First-principles data

Within r2SCAN, rhenium at the zinc position in sphalerite zinc(II) selenide is found to have a Bader charge of the Re atom (defect charge +3) of 1.06 e, a Bader charge of the Re atom (defect charge +2) of 0.96 e and a Bader charge of the Re atom (defect charge +1) of 0.82 e.
Within r2SCAN, rhenium at the zirconium position in ordered Hf$_{0.5}$Zr$_{0.5}$O$_2$ (Cmmm) is found to have a Bader charge of the Re atom (defect charge -3) of 1.38 e.